## 4H-SiC (space group P63mc), B on C's site next to P on Si's site, 4H polytype, charge +1, spin 1/2, on the quasi-cubic site of C and the quasi-cubic site of Si, about C1 symmetry, nucleus: C with 4 Si at 1.87 to 1.89 Å, 3.14 Å from the atom with the most spin
PBEsol on HSE06 geometries results
¹³C Fermi contact term a: 1.51 MHz
¹³C anisotropic hyperfine parameter b (A∥ = a + 2b): 2.82 MHz
integrated spin magnetization in the atom's Voronoi volume: 0.025 electrons

## C (space group Fd-3m), sulfur on a lattice site, charge +1, spin 1/2, about C3v symmetry, nucleus: C with 4 C at 1.53 to 1.55 Å, 3.9 Å from the atom with the most spin, mean of 6 alike
r2SCAN on HSE06 geometries results
remark: in a test radical the isotropic part was over 25% off the all-electron value
¹³C Fermi contact term a: 7.83 MHz
¹³C anisotropic hyperfine parameter b (A∥ = a + 2b): 0.55 MHz

## zincblende BN, silicon-carbon pair (Si_B–C_B), charge +1, spin 1/2, about Cs symmetry, nucleus: C with 3 N at 1.45 Å, part of the defect and with the most spin
HSE results
remark: this charge is never the stable one
¹³C Fermi contact term a: 187 MHz
¹³C anisotropic hyperfine parameter b (A∥ = a + 2b): 79.8 MHz
integrated spin magnetization in the atom's Voronoi volume: 0.614 electrons
Ns↑ − Ns↓ in the atom's PAW sphere: 0.039 electrons
net p-electron spin within the atom's projector augmented-wave sphere: 0.416 electrons

## m-HfO2, lanthanum-carbon pair (La_Hf–C_O), charge 0, spin 1/2, on the O site with 4 Hf at a mean 2.20 Å, about C1 symmetry, nucleus: C with 1 O at 1.40 Å, 3 Hf at 2.13 to 2.49 Å and 1 La at 2.56 Å, part of the defect and with the most spin
DD-PBE0 on HSE06 geometries results
¹³C Fermi contact term a: 36.8 MHz
¹³C anisotropic hyperfine parameter b (A∥ = a + 2b): 55.1 MHz
integrated spin magnetization in the atom's Voronoi volume: 0.590 electrons

## AlN, gallium-carbon pair (Ga_Al–C_N), charge 0, spin 1/2, about C1 symmetry, nucleus: C with 1 Ga at 1.93 Å and 3 Al at 1.94 to 2.04 Å, part of the defect and with the most spin
PBEsol on HSE06 geometries results
¹³C Fermi contact term a: 27.9 MHz
¹³C anisotropic hyperfine parameter b (A∥ = a + 2b): 47.5 MHz
integrated spin magnetization in the atom's Voronoi volume: 0.527 electrons